First-principles data

InAsTe2 [R3m, no. 160]; r²SCAN+rVV10; elongation ratio of the Wulff shape: 1.08; flatness of the Wulff construction: 1; Wulff area fraction of the main facet family: 34 %; Wulff-shape surface energy Σγ_hkl A_hkl/ΣA_hkl: 0.327 J/m^2; 5 nm particle formation energy: 0.018 eV/atom; sphericity of the equilibrium crystal shape: 0.96
CsCd4As3 [P4/mmm]; r²SCAN+rVV10; elongation ratio of the Wulff shape: 1; flatness of the Wulff construction: 1.6; Wulff-shape surface energy Σγ_hkl A_hkl/ΣA_hkl: 0.45 J/m^2; 5 nm particle formation energy: -0.253 eV/atom; sphericity of the equilibrium crystal shape: 0.89
TbRhCd2 [Cmcm, no. 63]; r²SCAN+rVV10; elongation ratio of the Wulff shape: 1.09; flatness of the Wulff construction: 1.04; Wulff-shape surface energy Σγ_hkl A_hkl/ΣA_hkl: 1.30 J/m^2; 5 nm particle formation energy: -0.305 eV/atom
Ti7NbN8 [Fm-3m, no. 225]; DFT (r2SCAN); elongation ratio of the Wulff shape: 1; flatness of the Wulff construction: 1; Wulff-shape surface energy Σγ_hkl A_hkl/ΣA_hkl: 1.486 J/m^2; 5 nm particle formation energy: -1.707 eV/atom